Calculated properties

| crystal | symmetry | system | method | remark | result |
|---|---|---|---|---|---|
| orthorhombic Mg$_2$GeO$_4$(110) surface | Pbam | t$_{film}$ = 8.9 Å | LAK | doubtful: it includes the strain energy of another functional's geometry | surface energy 1.99 J/m² |
| tetragonal Sr$_2$PtNSb | P4/mmm | In-for-Sb substitution, 1 in every 6 substituted | r2SCAN-L | - | density of states within about 0.4 eV of the Fermi level 0.327 states/eV per atom |
| MgPb2S2Se | P-3m1 | (10-10) surface, 14.0 Å film | HISS | - | calculated band gap 1.31 eV |
| inverse Heusler Mn2CoGa | F-43m | - | r2SCAN | doubtful: the run may have ended in a false, metastable or unconverged electronic or spin state | density of states within about 0.2 eV of the Fermi level 0.252 states/eV per atom; mean Fermi velocity 6.705 10⁵ m/s; spin polarisation near the Fermi level 67.99 %; largest spin moment on one atom 3.675 μB |
| BaMgLa2O5 | Immm | neutral O vacancy (6-fold site), 45-atom cell | PBEsol+D3(BJ) | - | net spin moment of the cell 0.000 μB; largest spin moment on one atom 0.000 μB |
| fluorite-type UN$_2$(111) surface | - | t$_{film}$ = 12.1 Å | LDA+SOC | - | ionization potential 5.67 eV |
| hexagonal Ir$_3$Ni | P$\bar{6}$m2 | neutral Ir vacancy defect (next to 12 Ir), Ir-rich case, periodic cell with 36 atoms | vdW-DF2 | doubtful: it includes the strain energy of another functional's geometry | formation energy -1.11 eV |
| tetragonal Ta$_4$AlGe(100) surface | I422 | t$_{film}$ = 12.5 Å | HSE06 | doubtful: it includes the strain energy of another functional's geometry | surface energy 2.92 J/m² |